Calculated properties

## orthorhombic FO5V3 in Pmn2_1
r2SCAN+U shifted to the HSE06 gap results
refractive index at long wavelengths: 2.90
electronic permittivity: 8.41
refractive index at 589 nm: 2.62
birefringence at long wavelengths: 0.314
birefringence at 589 nm: 1.559
onset of direct absorption at 1 per μm: 1.51 eV

## triclinic C19H17N3 in P-1
r2SCAN+rVV10 results
mean Bader basin volume (C): 10.7 Å³
mean Bader basin volume (H): 6.5 Å³
mean Bader basin volume (N): 12.8 Å³

## hexagonal yttrium carbide (Y2C) in P6_3/mmc
r2SCAN meta-GGA results
nearest neighbours (Y–C): 2.47 Å

## orthorhombic intermetallic YRh2Zn3 in Cmcm
r2SCAN meta-GGA results
permittivity at 633 nm (ε1): -5.1
permittivity at 633 nm (ε2): 18